Computed values

Task: estimate the r²SCAN+rVV10 result for a surface Ge atom (bonded to 3 Ge, and to N of the adsorbate; 0.6 Å below the adsorbate-free surface's top heavy atom) beside intact adsorbed HNMe2 on adsorbate-free Ge(100) with buckled Ge-Ge dimers in a p(2×2) arrangement (coverage 0.78 per nm²).
Answer: minimum bond distance r_min(Ge–Ge) 2.47 Å, maximum Ge–Ge bond length 2.57 Å and d(Ge–N_ads) 2.09 Å